We ran DFT-r2SCAN on cobalt incorporated on the titanium sublattice (Co(Ti)) in B1 CTi (site fraction 1/16) and found that its a-axis lattice constant is 4.311 Å, its average bond length at the dopant site (6 nearest neighbors) is 2.133 Å and its relative variation of the volume per atom is -1.171 %.

We ran DFT-r2SCAN on indium incorporated on the zinc sublattice (In(Zn)) in ZnZr5 (P4/mmm, tetragonal) (x_In = 25%) and found that its a-axis lattice constant is 3.245 Å, its cell length c is 12.63 Å, its average bond length at the dopant site (12 nearest neighbors) is 3.091 Å and its relative variation of the volume per atom is 1.609 %.

We ran DFT-HSE06 on gold incorporated on the copper sublattice (Au(Cu)) in BaCu2O2 (I4_1/amd, tetragonal) (site fraction 1/12) and found that its a-axis lattice constant is 5.780 Å, its cell length c is 10.08 Å, its average bond length at the dopant site (2 nearest neighbors) is 2.020 Å and its relative variation of the volume per atom is 1.237 %.

When tin incorporated on the aluminum sublattice (Sn(Al)) in AlFeMnV (F-43m, cubic) (site fraction 1/8) is calculated with DFT-PBEsol, the a-axis lattice constant is 5.715 Å, the average bond length at the dopant site (8 nearest neighbors) is 2.536 Å and the relative variation of the volume per atom is 1.504 %.

We ran DFT-r2SCAN on lead incorporated on the tin sublattice (Pb(Sn)) (site 2 of 2) in CuSb3Sn2 (Cc, monoclinic) (site fraction 1/12) and found that its a-axis lattice constant is 7.775 Å, its b lattice parameter is 13.44 Å, its cell length c is 7.775 Å, its average bond length at the dopant site (4 nearest neighbors) is 2.936 Å and its relative variation of the volume per atom is 0.480 %.

When tellurium incorporated on the selenium sublattice (Te(Se)) (site 1 of 3) in NbS3Se3Sn2 (P3m1, trigonal) (site fraction 1/12) is calculated with r2SCAN+D3(BJ), the a-axis lattice constant is 3.647 Å, the cell length c is 18.28 Å, the average bond length at the dopant site (3 nearest neighbors) is 2.823 Å and the relative variation of the volume per atom is 1.138 %.

We ran r2SCAN+D3(BJ) on Y substituting for Nb (site 2 of 2) in NbSe2 (P63/mmc) (1 in 12) and found that its a-axis lattice constant is 3.523 Å, its cell length c is 24.95 Å, its average bond length at the dopant site (6 nearest neighbors) is 2.790 Å and its relative variation of the volume per atom is 2.856 %.

When Al8LaMg3 (P3, trigonal) is calculated with DFT-r2SCAN, the a-axis lattice constant is 5.556 Å and the cell length c is 8.763 Å.

When VCr2Mn3 (P4/mmm) is calculated with DFT-r2SCAN, the a-axis lattice constant is 2.814 Å, the cell length c is 8.439 Å, the density is 7.944 g/cc, the average nearest-neighbor distance is 2.432 Å and the separation of the closest pair of atoms is 2.427 Å.

We ran DFT-r2SCAN on As2Ga3In2P3 (Cm, monoclinic) and found that its a-axis lattice constant is 6.996 Å, its b lattice parameter is 4.040 Å and its cell length c is 16.74 Å.

When germanium incorporated on the arsenic sublattice (Ge(As)) (next to 6 Zr) in As2HfSb2Zr3 (P3m1, trigonal) (site fraction 1/8) is calculated with DFT-r2SCAN, the a-axis lattice constant is 3.926 Å, the cell length c is 13.34 Å, the average bond length at the dopant site (6 nearest neighbors) is 2.690 Å and the relative variation of the volume per atom is 0.147 %.

When strontium incorporated on the lanthanum sublattice (Sr(La)) (14-fold site) in Ga2La2NiPd3 (P3m1, trigonal) (site fraction 1/8) is calculated with DFT-r2SCAN, the a-axis lattice constant is 4.358 Å, the cell length c is 9.829 Å, the average bond length at the dopant site (14 nearest neighbors) is 3.306 Å and the relative variation of the volume per atom is 0.577 %.

When GaMg6Zn (C2/m, monoclinic) is calculated with DFT-r2SCAN, the a-axis lattice constant is 6.220 Å, the b lattice parameter is 6.220 Å and the cell length c is 8.952 Å.

We ran DFT-r2SCAN on Cr substituting for Zn in wurtzite ZnS (P63mc) (1 in 18) and found that its a-axis lattice constant is 3.806 Å, its cell length c is 6.275 Å, its average bond length at the dopant site (4 nearest neighbors) is 2.387 Å and its relative variation of the volume per atom is 0.476 %.

We ran DFT-r2SCAN on Ga3Al5N7As (Cm) and found that its a-axis lattice constant is 21.78 Å, its b lattice parameter is 3.241 Å and its cell length c is 5.602 Å.

We ran DFT-r2SCAN on cadmium incorporated on the zinc sublattice (Cd(Zn)) (14-fold site) in Cu2NbZn3 (P4/mmm, tetragonal) (site fraction 1/12) and found that its a-axis lattice constant is 2.868 Å, its cell length c is 10.10 Å, its average bond length at the dopant site (14 nearest neighbors) is 2.776 Å and its relative variation of the volume per atom is 2.045 %.

We ran r2SCAN+rVV10 on Al substituting for Sb in SnSb2Te4 (R-3m) (1 in 8) and found that its a-axis lattice constant is 4.304 Å, its cell length c is 42.01 Å, its average bond length at the dopant site (6 nearest neighbors) is 2.882 Å and its relative variation of the volume per atom is -1.510 %.

When Sc substituting for Ti in TiMnFe4 (F-43m) (1 in 4) is calculated with DFT-r2SCAN (remark: doubtful), the a-axis lattice constant is 6.780 Å, the average bond length at the dopant site (16 nearest neighbors) is 2.861 Å and the relative variation of the volume per atom is 0.792 %.

When Hf2S7SeZr2 (P3m1, trigonal) is calculated with r2SCAN+D3(BJ), the a-axis lattice constant is 3.665 Å and the cell length c is 23.61 Å.

We ran DFT-r2SCAN on cadmium incorporated on the zinc sublattice (Cd(Zn)) in stannite Cu2GeSe4Zn (site fraction 1/4) and found that its a-axis lattice constant is 5.629 Å, its cell length c is 11.16 Å, its average bond length at the dopant site (4 nearest neighbors) is 2.629 Å and its relative variation of the volume per atom is 1.567 %.

When As2NNi2Sr2 (C2/m, monoclinic) is calculated with DFT-r2SCAN, the a-axis lattice constant is 11.60 Å, the b lattice parameter is 3.969 Å, the cell length c is 7.050 Å, the density is 5.738 g/cc, the average nearest-neighbor distance is 2.207 Å and the ∠(a, c) of the conventional cell is 125.5 deg.

We ran DFT-r2SCAN on gallium incorporated on the indium sublattice (Ga(In)) (site 3 of 4) in Al4AsIn4P7 (Pm, monoclinic) (site fraction 1/8) and found that its a-axis lattice constant is 6.960 Å, its b lattice parameter is 4.018 Å, its cell length c is 13.35 Å, its average bond length at the dopant site (4 nearest neighbors) is 2.422 Å and its relative variation of the volume per atom is -1.390 %.

When tin incorporated on the niobium sublattice (Sn(Nb)) in NbO5V (Pnma, orthorhombic) (site fraction 1/4) is calculated with DFT-r2SCAN, the a-axis lattice constant is 11.96 Å, the b lattice parameter is 5.570 Å, the cell length c is 7.002 Å, the average bond length at the dopant site (6 nearest neighbors) is 2.029 Å and the relative variation of the volume per atom is 1.050 %.

We ran DFT-r2SCAN on Mn substituting for Ti in Ti2In5 (P4/mbm) (1 in 8) (remark: doubtful: the cells may be in different spin or electronic states, so their differences needn't come from the stated change) and found that its a-axis lattice constant is 10.02 Å, its cell length c is 3.018 Å, its average bond length at the dopant site (12 nearest neighbors) is 3.020 Å and its relative variation of the volume per atom is 0.674 %.

We ran r2SCAN+D3(BJ) on lanthanum incorporated on the molybdenum sublattice (La(Mo)) in 2H-MoSe2 (x_La = 25%) and found that its a-axis lattice constant is 3.412 Å, its cell length c is 13.27 Å, its average bond length at the dopant site (6 nearest neighbors) is 2.921 Å and its relative variation of the volume per atom is 8.971 %.

We ran DFT-r2SCAN on selenium incorporated on the arsenic sublattice (Se(As)) (site 2 of 2) in AsIn4P2Sb (Cm, monoclinic) (site fraction 1/6) and found that its a-axis lattice constant is 7.531 Å, its b lattice parameter is 4.347 Å, its cell length c is 28.34 Å, its average bond length at the dopant site (4 nearest neighbors) is 2.762 Å and its relative variation of the volume per atom is 0.669 %.

We ran DFT-r2SCAN on bismuth incorporated on the selenium sublattice (Bi(Se)) in C4CdHgN4Se4 (P1, triclinic) (site fraction 1/8) and found that its a-axis lattice constant is 4.737 Å, its b lattice parameter is 8.906 Å, its cell length c is 8.592 Å, its ⟨dNN⟩ at the dopant site is 2.285 Å and its relative variation of the volume per atom is 4.068 %.

We ran DFT-r2SCAN on BaCa2Mg (C2/m, monoclinic) and found that its a-axis lattice constant is 8.229 Å, its b lattice parameter is 8.233 Å and its cell length c is 10.85 Å.

When titanium incorporated on the hafnium sublattice (Ti(Hf)) in GeHfY (P4/nmm, tetragonal) (site fraction 1/8) is calculated with DFT-r2SCAN, the a-axis lattice constant is 4.158 Å, the cell length c is 7.839 Å, the average bond length at the dopant site (8 nearest neighbors) is 2.885 Å and the relative variation of the volume per atom is -1.008 %.

We ran DFT-HSE06 on As2Ba4ClI (P2/m, monoclinic) and found that its a-axis lattice constant is 8.313 Å, its b lattice parameter is 4.796 Å and its cell length c is 8.482 Å.

We ran DFT-r2SCAN on Mo4NNb4O19 (I4mm, tetragonal) and found that its a-axis lattice constant is 9.851 Å and its cell length c is 8.193 Å.

When zinc incorporated on the copper sublattice (Zn(Cu)) (4-fold site) in As4Ca2Cu3Mg (P-4m2, tetragonal) (site fraction 1/12) is calculated with DFT-r2SCAN, the a-axis lattice constant is 4.290 Å, the cell length c is 10.28 Å, the average bond length at the dopant site (4 nearest neighbors) is 2.614 Å and the relative variation of the volume per atom is 1.311 %.